DFT results

Crystal & Symmetry & Functional & C44 [GPa] & C55 [GPa] & C66 [GPa] \\
\hline
TaFeSi & Pnma & DFT-r2SCAN & 142 & 112 & 169 \\